{"compound": "(111)-oriented polar orthorhombic Hf₀.₅Zr₀.₅O₂ (space group Pca2_1) between short-circuited (0001)-oriented ruthenium electrodes", "system": "cation-ordered monodomain film of 6 cation layers, hcp Ru strained to the film lattice, sharp interfaces, P relative to cubic fluorite, top interface with 1/2 excess H per terminal cation, P toward the top electrode", "method": "RPBE on r2SCAN+rVV10 geometries", "remark": "not checked against measurements; includes any change in the interface's reconstruction", "energy change from the stoichiometric interface (relative to H2 at 0 K, uncorrected) [eV per H added]": -0.33}
{"compound": "I atom transfer from adsorbed TaI₅ to the Al-terminated Al₃Ta(110) surface, leaving TaI₄*", "method": "harmonic transition-state theory on r2SCAN+rVV10//rev-vdW-DF2", "remark": "the same calculation in rev-vdW-DF2 missed its lab check on barriers", "decadic logarithm of the forward rate coefficient in s⁻¹ at 200 °C": 8.8, "decadic logarithm of the forward rate coefficient in s⁻¹ at 300 °C": 9.4, "decadic logarithm of the forward rate coefficient in s⁻¹ at 400 °C": 9.9, "log10 of the reverse rate constant in s⁻¹ at 300 °C, per site at unit coverages": -1.7, "log10 of the probability of reaction per surface impingement from the gas at 300 °C": 0.0}
{"compound": "one Pt atom on free-standing pristine monolayer 1H-TaS2", "method": "RPBE on rev-vdW-DF2 geometries", "remark": "the same calculation in r2SCAN+rVV10 missed its lab check", "binding energy at the most stable site, relative to the free atom (positive = bound) [eV]": 2.99, "transition-state energy for penetration relative to the free atom [eV]": -0.59}
{"compound": "underdense amorphous InGaZnO₄ of density 4.75 g/cm³", "system": "Ga atom (bonded to 4 O; 3.01 Å from the defect) at an O vacancy holding two H (charge 0; as two H on metals; the missing O was bonded to 2 In, 1 Ga and 1 Zn; nearest metals In at 2.0 Å, Ga at 2.3 Å, In at 2.5 Å, Zn at 2.5 Å and Zn at 3.4 Å)", "method": "HSE06 on r2SCAN geometries", "remark": "such values missed their lab check; a learned potential made the glass", "C_Q(⁷¹Ga) [MHz]": -20.8}
{"compound": "the gas-phase reaction AlEt3(SMe2) → AlEt3 + Me2S", "method": "a collision-limit estimate on ωB97M-V//PBE0-D3(BJ)", "remark": "not checked against measurements", "maximum possible log10 k∞ at 200 °C, k∞ in s⁻¹": 10.4, "maximum possible log10 k∞ at 300 °C, k∞ in s⁻¹": 11.8, "maximum possible log10 k∞ at 400 °C, k∞ in s⁻¹": 12.7}
{"compound": "the gas-phase dissociative electron attachment e⁻ + Si2H5(NiPr2) → NiPr2⁻ + Si2H5", "system": "parent molecule: (diisopropylamino)disilane", "method": "CCSD(T)//ωB97X-D3(BJ)", "remark": "not checked against measurements", "thermochemical reaction threshold ΔE(0 K) [eV]": 2.83}
{"compound": "Pca2₁ Hf₀.₅Zr₀.₅O₂ with 3.12% Sr on cation sites, compensated by vacancies on 1.56% of O sites", "system": "(111) growth plane, +3% biaxial strain, disorder represented by a single quasi-random Zr₁₆Hf₁₅SrO₆₃ supercell", "method": "DFT-LDA", "remark": "not checked against measurements", "a [Å]": 5.260, "unit-cell edge b [Å]": 5.070, "cell parameter c [Å]": 5.084}
{"compound": "N on O's site in amorphous In-Zn oxide (In:Zn = 1:3)", "system": "at an O site originally bonded to Zn at 1.92 Å, Zn at 2.15 Å, In at 2.17 Å, In at 2.43 Å", "method": "DD-PBE0", "remark": "a learned potential made the glass; not checked against measurements, and a related check on crystals missed; a single hole may be bound too weakly; one site in one model; includes a lasting rearrangement of the glass", "(+1/0) level's depth below the conduction band minimum [eV]": 0.87, "(0/-1) level's depth below the conduction band minimum [eV]": 1.28, "(+1/0) level relative to the valence band maximum [eV]": 1.92, "(0/-1) level relative to the valence band maximum [eV]": 1.50}
{"compound": "amorphous In-Ga-Zn oxide (In:Ga:Zn = 2:1:1)", "system": "O atom (neighbours Zn at 1.97 Å (which has 4 O), In at 2.06 Å (5 O), In at 2.12 Å (5 O)), defect-free, quenched sample 1, 1 eV broadening, energy scale calibrated to ZnO's measured peak", "method": "r2SCAN with a full core hole", "remark": "not checked against measurements; a learned potential made the glass", "X-ray absorption cross-section σ at O K-edge peak 1 of 4 [Mb]": 0.93, "O K-edge absorption cross section at the 2nd of 4 peaks [Mb]": 0.72, "σ_peak (O K-edge XAS, peak 3 of 4) [Mb]": 0.68, "σ_abs at the 4th of 4 O K-edge maxima [Mb]": 0.34}
{"compound": "Si", "system": "substitutional Cl (ClSi), charge +2, spin 1/2, about C2v symmetry, nucleus: Si with 4 Si at 2.35 to 2.36 Å, 3.89 Å from the atom with the most spin, mean of 2 alike", "method": "DD-PBE0 on HSE06 geometries", "remark": "the isotropic part lacks core polarization", "isotropic ²⁹Si hyperfine parameter A_iso [MHz]": -7.75, "A_dip(²⁹Si) (A∥ = A_iso + 2A_dip) [MHz]": -0.68}
{"compound": "bare NiAl(110)", "system": "C atom (bonded to 3 H and C) of intact adsorbed EtCOOH, coverage 1.08 per nm²", "method": "r2SCAN on r2SCAN+rVV10 geometries", "remark": "the hole is probably overscreened in this small cell; a charge-transfer final state, so the main line may lie higher", "Bader charge of C with the core hole (hole charge included) [e]": -1.12, "ΔN_Bader of the adsorbate (core-hole state minus ground state, overestimates charge transfer)": 0.53}
{"compound": "OH-terminated a-WO₃ (4.1 OH/nm²) as a model for tungsten native oxide", "system": "bis(acetylacetonato)dioxomolybdenum adsorbed, 1.46 nm² surface unit cell", "method": "HSE06-D3(BJ)//r2SCAN+rVV10", "remark": "not checked against measurements; one patch of a glass that a learned potential made", "molecular adsorption energy, E(surface + molecule) − E(surface) − E(molecule) [eV]": -1.49}